Formula	Space group	System	Functional	Remark	Result
SrMoO4	I41/amd	-	HSE06	-	calculated band gap 5.55 eV
ordered MnSn₀.₅Ge₀.₅	I4mm, no. 107	under biaxial strain of +3% in the (001) plane	LDA	-	calculated band gap 0.00 eV
N1 O1 V6	R3̄, no. 148	-	BLYP	-	density of states within about 0.2 eV of the Fermi level 0.875 states/eV per atom
Br1 I5 Tl2 V1	I4mm, no. 107	-	r2SCAN	-	largest spin moment on one atom 1.356 μB
As3 Cd3 Pb2 Sb3 Sn1	Cm, no. 8	-	PBEsol	-	formation energy 0.06 eV per atom
Eu4 Mg1 Sr1	P4/mmm, no. 123	-	r2SCAN	-	formation energy -0.05 eV per atom
C₂₈H₃₂ZnO₉	C2, no. 5	-	GW (G0W0@r2SCAN)	-	calculated band gap 5.04 eV
Cu3 Li1	Pm3̄m, no. 221	-	HSE06	-	longitudinal speed of sound in a polycrystal 4.389 km/s; transverse speed of sound in a polycrystal 2.263 km/s; elastic Debye temperature 327.8 K
Co3 Ga1	Cmcm, no. 63	nonmagnetic calculation	HSE06	-	volume 10.9 Å³ per atom
Al1 B2 N3	Cmc2₁, no. 36	-	HSEsol	-	calculated band gap 6.16 eV
Co4 Si1	I4/m, no. 87	nonmagnetic calculation	WC	doubtful: it includes the strain energy of another functional's geometry	energy relative to the ferromagnetic start 2.68 meV per Co atom
ordered Cd₀.₄Mg₀.₆Te	I4̄m2, no. 119	-	r2SCANh	-	calculated band gap 2.65 eV